Rb2Ag2ZrSe4 (space group C222, orthorhombic)
functional: r2SCAN+rVV10
shear modulus μ: 13 GPa
Young's modulus (Y): 34 GPa

ZrNbSb (space group Pnma, orthorhombic), (001) surface
functional: r2SCAN meta-GGA
E_vac − EF: 4.0 eV

beta-Nb2C, interstitial F atom
functional: r2SCAN meta-GGA
single-atom fluorine binding energy in the host: 1.28 eV
volume occupied by a single inserted F atom: 4.1 Å3
ΔM_tot of the cell on adding one F atom: 0.00 μB

Er4ZnIn3 (space group P4/mmm, tetragonal)
functional: r2SCAN+rVV10
remark: 4f moments left out
magnetic moment per atom: 0.0 Bohr magnetons per atom

Al5Sb3Te3 (space group Pmm2, orthorhombic)
functional: r2SCAN meta-GGA
density ρ: 4.29 g/cm3
energy relative to the most stable decomposition products: 11 meV atom⁻¹
cohesion energy: 3.34 eV atom⁻¹

LaMgNi8B2 (space group P6/mmm, hexagonal), (11-20) surface, without spin polarization
functional: r2SCAN meta-GGA
E_vac − EF: 3.9 eV

MgZr5N6 (space group C2/m)
functional: DFT (PBEsol)
formation energy from the elements: -1.8 eV atom⁻¹

CaCu3Sn4O12 (space group Im-3, cubic), ion: O, by: vacancy, directions: 3
functional: a search for hops corrected in HSE06 (with a learned potential, which alone relaxed some or all structures)
remark: here with no correction for the supercell's size
Em(V_O) for 3D percolation (HSE06): 0.78 eV